DFT results

1. Si(110), with one H on each top Si atom, etch step I(g) → I (on its neighbour Si), with the surface's Si-Si parted (the first reaction of I• near the Si-Si chain bond of (*Si)(*SiH)2SiI), 1.25 nm² cell: transition-state theory on HSE06-D3(BJ)//r2SCAN+rVV10 with a ωB97M-V cluster correction (remark: r2SCAN+rVV10 missed its lab check on barriers; a barrierless path may exist; another bond may react more easily; semilocal DFT tends to lower or remove radicals' barriers; without the halogen atom's spin-orbit coupling) log10 of the reaction rate per free site (s⁻¹) from the gas at 1 Torr and 25 °C 4.0, log10 of the reaction rate per free site (s⁻¹) from the gas at 1 Torr and 250 °C 4.2, log10 of the reaction rate per free site (s⁻¹) from the gas at 1 Torr and 600 °C 4.3
2. H-covered Si(001)-2×1, with one Ge atom just under the site, reaction GeH4(g) + H* → GeH3* + H2(g) (exchange with a surface group; the molecule's Ge atom gives one of its own H atoms to the leaving group, and takes the surface's) at a surface Si atom, 2.36 nm² cell: transition-state theory on r2SCAN+rVV10 (remark: not checked against measurements; a lower path may exist) log10 of the reaction rate per free site in s⁻¹ from the gas at 1 Torr and 400 °C -9.4, log10 of the reaction rate per free site in s⁻¹ from the gas at 1 Torr and 600 °C -6.1, log10 of the reaction rate per free site in s⁻¹ from the gas at 1 Torr and 800 °C -3.9, log10 of the reaction rate per free site in s⁻¹ from the gas at 1 Torr and 1000 °C -2.4
3. amorphous SiO2 with 4.1 OH/nm², reaction O-SiCl3* + H2O → O-SiCl2(OH)* + HCl (co-reactant's ligand exchange; following O-H* + SiCl4 → O-SiCl3* + HCl; the grafted Si is bonded to one O of the surface), 1.45 nm² cell: transition-state theory on r2SCAN+rVV10 (remark: this method missed its lab check on barriers; a higher saddle may lie on the way; one patch of a glass that a learned potential made) log10 of the reaction rate per free site in s⁻¹ from the gas at 1 Torr and 100 °C -0.9, log10 of the reaction rate per free site in s⁻¹ from the gas at 1 Torr and 200 °C -0.6, log10 of the reaction rate per free site in s⁻¹ from the gas at 1 Torr and 300 °C -0.3, log10 of the reaction rate per free site in s⁻¹ from the gas at 1 Torr and 400 °C -0.2, base-10 logarithm of the rate constant (s⁻¹) at 100 °C, with the adsorbed state as the initial state 2.3, base-10 logarithm of the rate constant (s⁻¹) at 200 °C, with the adsorbed state as the initial state 3.9